Within transition-state theory on optB88-vdW//r2SCAN+rVV10 (no better than guessing on published processes), the initial uptake of bis(ethylcyclopentadienyl)ruthenium after the inhibitor (dimethylamino)trimethylsilane (100 Pa; a layer with a one-molecule gap in each cell wherever it stays) on bare Ru(0001) surface versus an amorphous Si3N4 surface with 4.3 NH2 per nm² and 4.3 NH per nm² (precursor gas at 10 Pa) (remark: r2SCAN+rVV10 missed its lab check on sticking probabilities; first steps on ideal surfaces, not a film's selectivity; one patch of a glass that a learned potential made; the slab has a lower form; this approach missed its lab check on selectivity; uptake on Ru(0001) may be too high; uptake on Si3N4 is rough) is found to have a log10 of the uptake rate ratio of Ru(0001) to Si3N4 at 150 °C of 20.4, a log10 of the uptake rate ratio of Ru(0001) to Si3N4 at 250 °C of 17.5 and a log10 of the uptake rate ratio of Ru(0001) to Si3N4 at 350 °C of 15.5.